Q: What does HSE06 hybrid DFT give for Mo2CoP in Amm2?
A: The DOS near E_F (about ±0.2 eV) is 0.140 states/eV per atom.

Task: estimate the DFT (PBEsol) result for Zr3C in Immm.
Answer: DOS near E_F (about ±0.2 eV) 0.876 states/eV per atom and mean carrier speed at the Fermi energy 2.867 10⁵ m/s

Task: estimate the DFT-LDA result for MnAl in Pm-3m (-1% biaxial strain in the (111) plane).
Answer: DOS near E_F (about ±0.2 eV) 1.089 states/eV per atom, mean carrier speed at the Fermi energy 2.703 10⁵ m/s, electron spin polarization in an energy window around E_F -82.20 %, largest local spin magnetic moment μ_spin 1.746 μB and avg. in-plane stress (+ = tension) -4.095 GPa
Measurements on unstrained MnAl (τ, P4/mmm) find an ordered moment of 1.94 μB (for Mn).

Q: What does r2SCAN meta-GGA give for Mg3ZnCd in Imm2 (at 0.5 GPa)?
A: The DOS near E_F (about ±0.2 eV) is 0.278 states/eV per atom.

Q: What does r2SCAN+SOC give for In2Al2N3Sb in Pm?
A: The DOS near E_F (about ±0.2 eV) is 0.121 states/eV per atom.

Q: What does rSCAN give for W2CrSi2C5 in P3m1?
A: The DOS near E_F (about ±0.2 eV) is 0.311 states/eV per atom, the electron spin polarization in an energy window around E_F is -21.24 % and the largest local spin magnetic moment μ_spin is 1.917 μB.

Task: estimate the r2SCAN+rVV10 result for PbSc2RuO6 in R3.
Answer: DOS near E_F (about ±0.2 eV) 0.146 states/eV per atom, electron spin polarization in an energy window around E_F -100 % and largest local spin magnetic moment μ_spin 1.268 μB

Task: estimate the r2SCAN meta-GGA result for ZrTiSi in P4/nmm.
Answer: DOS near E_F (about ±0.2 eV) 0.826 states/eV per atom, intraband plasma frequency ω_p (isotropic average) 3.713 eV, in-plane Drude plasma frequency 4.162 eV, Drude ħω_p (c-axis component) 2.591 eV, orientation-averaged ρλ product 12.30 10⁻¹⁶ Ω m² and in-plane ρλ product 9.926 10⁻¹⁶ Ω m²

Q: What does HSE03 give for CaZnPN in P4/nmm?
A: The DOS near E_F (about ±0.2 eV) is 0.108 states/eV per atom.

Q: What does TM give for Ta2WTi in F-43m?
A: The DOS near E_F (about ±0.2 eV) is 1.410 states/eV per atom and the mean carrier speed at the Fermi energy is 4.737 10⁵ m/s.

Task: estimate the r2SCAN meta-GGA result for NiAuBi2 in P-3m1 (on the lattice of NiAuSn2).
Answer: DOS near E_F (about ±0.2 eV) 0.388 states/eV per atom

Q: What does AM05 give for RuAl3 in C2/c?
A: The DOS near E_F (about ±0.2 eV) is 0.695 states/eV per atom.

Q: What does WC give for L12 TiPt3 in Pm-3m (on the lattice of HfPt3)?
A: The DOS near E_F (about ±0.2 eV) is 0.456 states/eV per atom and the mean carrier speed at the Fermi energy is 2.392 10⁵ m/s.

Task: estimate the r2SCAN meta-GGA result for CoPdNi2 in R3m (+2.4% biaxial strain in the (0001) plane).
Answer: DOS near E_F (about ±0.2 eV) 1.067 states/eV per atom, mean carrier speed at the Fermi energy 3.102 10⁵ m/s, electron spin polarization in an energy window around E_F -70.38 %, largest local spin magnetic moment μ_spin 2.072 μB, ΔE vs. the undeformed cell 15.99 meV/atom and avg. in-plane stress (+ = tension) 8.313 GPa

Q: What does DFT (PBEsol) give for In4BAs4Sb in R3m?
A: The DOS near E_F (about ±0.2 eV) is 0.080 states/eV per atom, the Voigt–Reuss–Hill shear modulus is 21.81 GPa, the aggregate Young's modulus Y (VRH) is 57.98 GPa, the C11 is 79.03 GPa, the C12 is 45.21 GPa and the C13 is 36.17 GPa.

Q: What does rev-vdW-DF2 give for TaSi2 in Cmcm?
A: The DOS near E_F (about ±0.2 eV) is 0.410 states/eV per atom.